First-principles data

Compound	Symmetry	System	lab value	Functional	Result
tetragonal MnPd5As	P4/mmm	parallel spin alignment	-	WC	DOS near E_F (about ±0.4 eV) 0.338 states/eV per atom; spin polarization near E_F 37.64 %; maximum atom-resolved spin moment 4.025 μB
orthorhombic CrSb2 (chromium diantimonide)	Pnn2	-	CrSb2 (phase not stated): ordered moment = 1.94 μB (for Cr, 4 K, neutron diffraction)	GGA-PBEsol	DOS near E_F (about ±0.4 eV) 0.424 states/eV per atom; maximum atom-resolved spin moment 2.478 μB
orthorhombic Ag2GeS3	Imm2	-	-	GGA-PBEsol	DOS near E_F (about ±0.4 eV) 0.137 states/eV per atom
Ca2LaAg2In7	R-3m	-	-	GGA-PBEsol	DOS near E_F (about ±0.4 eV) 0.431 states/eV per atom
MgIr2N6	Cmmm	-	-	r²SCAN	DOS near E_F (about ±0.4 eV) 0.507 states/eV per atom
trigonal Cd3SeTe2	P-3m1	-	-	r²SCAN	DOS near E_F (about ±0.4 eV) 0.288 states/eV per atom
orthorhombic Ru6Rh6CuNi3	Fmm2	-	-	r²SCAN	DOS near E_F (about ±0.4 eV) 1.271 states/eV per atom
orthorhombic Mo2TaSnS8	Amm2	-	-	rVV10	DOS near E_F (about ±0.4 eV) 0.430 states/eV per atom
trigonal Ge5Si10C	P3m1	-1% isotropic strain within the (0001) plane	-	r²SCAN	DOS near E_F (about ±0.4 eV) 0.056 states/eV per atom; E_strained − E_unstrained 2.929 meV per atom; average in-plane stress (σ_xx + σ_yy)/2 (tensile > 0) -2.366 GPa
Nb2SSeTe2	P3m1	+0.5% biaxial strain in the (0001) plane	-	r²SCAN+rVV10	DOS near E_F (about ±0.4 eV) 0.727 states/eV per atom; E_strained − E_unstrained 0.720 meV per atom; average in-plane stress (σ_xx + σ_yy)/2 (tensile > 0) 0.855 GPa
orthorhombic Mg4La2AuAg	Amm2	Amm2 ordering, 67% unlike pairs	-	WC	DOS near E_F (about ±0.4 eV) 0.653 states/eV per atom
hexagonal U2Co3Si	P63/mmc	-	-	HSEsol	DOS near E_F (about ±0.4 eV) 0.397 states/eV per atom; spin polarization near E_F 11.67 %; maximum atom-resolved spin moment 0.603 μB